Computed values

- overall reaction Mo(C$_6$H$_6$)$_2$ (g) + 2SiCl$_4$ (g) + 4H$_2$ (g) → MoSi$_2$ (s) + 2C$_6$H$_6$ (g) + 8HCl (g): ωB97M(2) with measured sublimation enthalpies and rev-vdW-DF2's formation energy of the solid (remark: the same calculation in ωB97M-V missed its lab check) reaction enthalpy ΔH at T = 298 K 3.20 eV
- stack of monoclinic ZrO2(010) between TiN(001) electrodes, interface no. 2: r2SCAN (remark: one small model of the interface; the same calculation in HSE06 failed its lab check on electron barriers) energy separation of the Fermi level above the oxide valence band maximum 3.80 eV